Simulation summary

At the r2SCAN level, Ni2CoMn [No. 123] shows a magnetic moment of 1.72 μB per atom.